Simulation summary

Crystal & Space group & Case & Functional & Remark & Principal ²⁹Si hyperfine value (smallest in size) [MHz] & Principal ²⁹Si hyperfine value (middle in size) [MHz] & Principal ²⁹Si hyperfine value (largest in size) [MHz] \\
\hline
4H-SiC & - & vanadium-on-Si substitution, 4H polytype, charge 0, spin 1/2, on the quasi-cubic site of Si, about Cs symmetry, nucleus: Si with 4 C at 1.87 to 1.89 Å, 3.09 Å from the atom with the most spin, mean of 2 alike, the higher in isotropic coupling's size of 2 such & DFT-HSE06 & the isotropic part lacks core polarization & -20.7 & -21.2 & -25.3 \\
beta-Si3N4 & P63/m & Ag on Si's site, charge 0, spin 3/2, about Cs symmetry, nucleus: Si with 4 N at 1.67 to 1.75 Å, 3.61 Å from the atom with the most spin, mean of 2 alike & DFT-HSE06 & the isotropic part lacks core polarization & 3.51 & 3.60 & 4.23 \\
c-Si & - & complex formed by interstitial Fe and Au at a substitutional site, charge 0, spin 3/2, about Cs symmetry, nucleus: Si with 3 Si at 2.34 to 2.39 Å, 1 Au at 2.47 Å and 1 Fe at 2.57 Å, 2.57 Å from the atom with the most spin, mean of 2 alike & DFT-HSE06 & the isotropic part lacks core polarization & 3.83 & 8.96 & 15.8 \\
zircon (ZrSiO4) & - & complex formed by an Y-on-Zr substitution and an Al-on-Si substitution, charge -1, spin 1/2, about Cs symmetry, nucleus: Si with 4 O at 1.61 to 1.63 Å, 4.02 Å from the atom with the most spin & DFT-HSE06 & the isotropic part lacks core polarization & 0.27 & 0.89 & 0.94 \\
sinoite (Si2N2O) & - & Cr-on-Si substitution, charge -1, spin 3/2, about C1 symmetry, nucleus: Si with 1 O at 1.62 Å and 3 N at 1.66 to 1.74 Å, 3.02 Å from the atom with the most spin & DFT-HSE06 & the isotropic part lacks core polarization & -5.64 & -6.40 & -7.85 \\
HfSiO4 & I41/amd, no. 141 & Sb-on-Hf substitution, charge 0, spin 1/2, about D2d symmetry, nucleus: Si with 4 O at 1.62 Å, 3.01 Å from the atom with the most spin, mean of 2 alike & DFT-HSE06 & this charge is never the stable one; the isotropic part lacks core polarization & 2.81 & 4.61 & 4.86 \\
zinc blende Si0.5Ge0.5 & F-43m, no. 216 & Cr-on-Si substitution, an ordered alloy, charge 0, spin 1, about Td symmetry, nucleus: Si with 4 Ge at 2.39 to 2.40 Å, 3.92 Å from the atom with the most spin, mean of 12 alike & DFT-HSE06 & may be spin-contaminated; the isotropic part lacks core polarization & -5.28 & -7.28 & -7.81 \\